First-principles data

Compound, Symmetry, System, Method, Remark, Result
rhombohedral lanthanum aluminium oxide, -, "pair made of O-site N and H in an interstitial position, charge 0, C1 symmetry, local vibrational mode: the highest of 2, mainly a stretch of N-H", PBEsol at r2SCAN's lattice, -, harmonic wavenumber 3384 cm-1
adsorbate-free Mo(110), -, "band of the rock of CH3 bonded to C (mixed with the wag of CH2 bonded to C and Zn; the 4th highest in wavenumber of 5 such; 2 modes per cell) at the reacting site after the step ZnEt2 → ZnEt* + Et*, 1.1 nm² cell", PBEsol, such values missed their lab check in r2SCAN+rVV10; the product may have lower forms, harmonic wavenumber (intensity-weighted mean) 902 cm-1
"SiO₂(101) (α-cristobalite, 4.9 single silanols/nm²)", -, "band of the Mo-Cl stretch of Cl bonded to Mo (one mode per cell) at the reacting site after the step O-MoCl4* + BEt3 → O-MoEtCl3* + BEt2Cl (earlier: MoCl5 binds at O-H and loses Cl as HCl), 1.6 nm² cell", r2SCAN+rVV10, "such values missed their lab check in r2SCAN+rVV10; the product may have lower forms; less sure, as it couples to atoms that were held", harmonic wavenumber 335 cm-1; harmonic wavenumber with D in place of H 328 cm-1
amorphous InGaZnO4 with 6.9 OH per nm², -, "band of the wag of CH2 bonded to C and Zn (mixed with the rock of CH3 bonded to C; one mode per cell) at the reacting site after the step O-H* + ZnEt2 → O-ZnEt* + C2H6, 1.2 nm² cell", rev-vdW-DF2, "such values missed their lab check in r2SCAN+rVV10; one small patch, and a learned potential made the glass; the product may have lower forms", harmonic wavenumber 1156 cm-1
adsorbate-free Ru(0001), -, "band of the skeletal bend at CH bonded to two C, Pt and Ru (mixed with the bend of CH bonded to two C, Pt and Ru; the higher in wavenumber of 2 such; one mode per cell) at the reacting site after the step Pt(MeCp)Me3 → C9H15Pt* + H* (Pt(MeCp)Me3 dissociates at a C-H bond of the ring's methyl), 1.0 nm² cell", rev-vdW-DF2, such values missed their lab check in r2SCAN+rVV10; the product may have lower forms, harmonic wavenumber 862 cm-1
ferroelectric orthorhombic hafnium(IV) oxide, -, "pair made of Hf-site Si and an O self-interstitial, charge +2, at a 3-fold site of O, C1 symmetry, local vibrational mode: the 3rd highest of 4", r2SCAN, "its lab check passed, but had no case like this", harmonic wavenumber 868 cm-1; harmonic wavenumber (³⁰Si in place of ²⁸Si at the defect's Si) 862 cm-1; harmonic wavenumber (¹⁸O in place of ¹⁶O at both of the defect's O) 864 cm-1
β-Si₃N₄(0001) with 6.0 NH₂/nm² and 6.0 NH/nm², -, "band of the Hf-N stretch of NH2 bonded to Hf (one mode per cell) at the reacting site before the step N-Hf(NH2)(NEtMe)2* + NH3 → N-Hf(NH2)2(NEtMe)* + HNEtMe (earlier: Hf(NEtMe)4 binds at N-H and loses NEtMe as HNEtMe, then NH3 replaces the grafted group's NEtMe with NH2, releasing HNEtMe), 1.5 nm² cell", rev-vdW-DF2, "such values missed their lab check in r2SCAN+rVV10; less sure, as it couples to atoms that were held", harmonic wavenumber 518 cm-1
zinc-blende gallium(III) antimonide, F4̄3m, "pair made of a vacancy on the Sb sublattice and H in an interstitial position, charge 0, Cs symmetry, local vibrational mode: the 3rd highest of 3, a bend or wag of H across its bond to Ga", RPBE at r2SCAN's lattice, -, "harmonic wavenumber (64-site cell, one k-point) 422 cm-1"
beta-carborundum, -, "pair made of Si-site Al and C on the Si site, 3C polytype, charge -1, Cs symmetry, local vibrational mode: the highest of 4, mostly of atoms other than the defect's C, in a phonon gap", HSE06 at r2SCAN's lattice, "its lab check passed, but had no case like this", harmonic wavenumber 717 cm-1
clean Si(001)-2×1, -, "gain peak (mostly the antisymmetric stretch of H bonded to Ge and Si) in the infrared difference spectrum (after less before, reacting groups only, field normal to the surface, 20 cm-1 line width) of the step Ge2H6(g) → Ge2H5* + H* (at the two atoms of one dimer (bare Si and bare Ge)), 2.4 nm² cell", r2SCAN+rVV10, the product may have lower forms, harmonic wavenumber 1695 cm-1
otherwise H-covered Ge(001)-2×1, -, "band of the antisymmetric B-H stretch of BH2 bonded to two Ge (one mode per cell) at the reacting site after the step B2H6(g) → BH3* + BH3(g) (at the two atoms of one dimer (bare Ge and bare Ge)), 2.6 nm² cell", r2SCAN+rVV10, the product may have lower forms, harmonic wavenumber 2623 cm-1; anharmonic wavenumber (Morse estimate) 2520 cm-1; harmonic wavenumber with D in place of H 1965 cm-1
bare W(110), -, "band of the antisymmetric W-O stretch of O bonded to Mo and three W (one mode per cell) at the reacting site after the step MoO2Cl* → MoO2* + Cl* (earlier: MoO2Cl2 dissociates at its bond to Cl), 1.1 nm² cell", PBEsol, "such values missed their lab check in r2SCAN+rVV10; other bonds also changed, which the equation doesn't show; the product may have lower forms", harmonic wavenumber 341 cm-1
cubic Sc2O3, Ia-3, "interstitial H, charge -1, C3 symmetry, local vibrational mode: the 2nd highest of 2", PBEsol at r2SCAN's lattice, -, "harmonic wavenumber (80-site cell, one k-point) 921 cm-1"
wurtzite GaN, P63mc, "B on Ga's site next to Ca on Ga's site, charge 0, Cs symmetry, local vibrational mode: the 6th highest of 9, mostly of atoms other than the defect's B, in a phonon gap", r2SCAN, "its lab check passed, but had no case like this", harmonic wavenumber 502 cm-1; harmonic wavenumber (¹⁵N in place of ¹⁴N at an N 1.54 Å from the defect's B) 493 cm-1
bare Al(111), -, "band of the skeletal bend at CH bonded to two C (mixed with the skeletal bend at CH bonded to Al and two C; the lower in wavenumber of 2 such; one mode per cell) at the reacting site after the step RuCp2 → Ru(C5H5)* + C5H5*, 1.1 nm² cell", rev-vdW-DF2, such values missed their lab check in r2SCAN+rVV10; the product may have lower forms, harmonic wavenumber 573 cm-1
adsorbate-free (1̄11) face of monoclinic-phase ZrO₂, -, "band of the antisymmetric deformation of CH3 bonded to N (mixed with the umbrella of CH3 bonded to N; the higher in wavenumber of 2 such; 2 modes per cell) at the reacting site after the step SiMe3(NMe2) → SiMe3* + NMe2*, 1.3 nm² cell", r2SCAN+rVV10, such values missed their lab check in r2SCAN+rVV10; the product may have lower forms, harmonic wavenumber (intensity-weighted mean) 1530 cm-1; harmonic wavenumber with D in place of H 1122 cm-1